Formula; Space group; System; Functional; out-of-plane strain normal to (0001) [%]
GaInPAs; R3m, No. 160; under biaxial strain of +2.4% in the (0001) plane; DFT (LDA); -1.281
Hf3Nb2C5; R-3m; +0.8% biaxial strain in the (0001) plane; DFT (LDA); -0.485
VWS₂Se₂; P3m1, No. 156; under biaxial strain of -2% in the (0001) plane; PBE+D3(BJ); 0.773
ScNbSe4; P-6m2; -1.2% biaxial strain in the (0001) plane; PBE+D3(BJ); 0.937
Ni₃CoSi₄; R3, No. 146; under biaxial strain of -1% in the (0001) plane; DFT-PBE; 0.949
AlGaO₃; R3, No. 146; under biaxial strain of +2% in the (0001) plane; DFT-PBEsol; -1.127
CrTiSiN; R3m; +1% biaxial strain in the (0001) plane; DFT-PBEsol; -0.832
NiCoSi₄; R-3m, No. 166; under biaxial strain of -0.8% in the (0001) plane; DFT-PBEsol; 0.523
wurtzite ZnSe; P6₃mc, No. 186; under biaxial strain of +2% in the (0001) plane; DFT-PBEsol; -1.190
WTaTe₄; P-6m2, No. 187; under biaxial strain of -3% in the (0001) plane; rev-vdW-DF2; 1.553
ordered Sn₀.₂Si₀.₈C; R3m, No. 160; under biaxial strain of +1% in the (0001) plane; DFT-PBE; -0.230
GaIn₃TeSe₃; P3m1, No. 156; under biaxial strain of +2.4% in the (0001) plane; PBE+D3(BJ); -1.998
Ge2Ga2Te5; P-3m1; +1.2% biaxial strain in the (0001) plane; rev-vdW-DF2; -1.657
Hf2Zr2TiN5; R-3m; -0.5% biaxial strain in the (0001) plane; DFT-PBEsol; 0.407
WSiC₂; P3m1, No. 156; under biaxial strain of +0.75% in the (0001) plane; DFT-PBEsol; -0.366
ordered Sn₀.₁₂₅Ge₀.₈₇₅; R3m, No. 160; under biaxial strain of -1.5% in the (0001) plane; DFT-PBEsol; 0.734